{"compound": "rhombohedral Zn3InAlO6", "space_group": "R3m, #160", "system": "neutral missing O atom (site 3 of 6), 33-atom host supercell", "method": "HSE06@PBE", "calculated maximum bandgap in the neighbourhood of the Fermi energy [eV]": 1.495, "calculated HOMO-LUMO energy gap ΔE_HL [eV]": 1.495}